Calculated properties

Formula; System; Method; Remark; Tungsten 4f7/2 electron binding energy below the Fermi level after calibration against a single experimental peak [eV]; ΔBE(W 4f7/2) vs. the substrate peak [eV]
clean (110) surface of tungsten; "surface W atom (bonded to H and 10 W, and to 2 C of the adsorbate; 0.1 Å above the adsorbate-free surface's top heavy atom; one of 2 alike) beside reacted AlEt3 (split into C2H5Al (on W) and 2 × C2H5 (on W)), surface coverage 0.88 nm⁻²"; RPBE ΔSCF on r²SCAN+rVV10 geometries; "its lab check passed, but had no case like this; other products may be lower"; 31.40; 0.01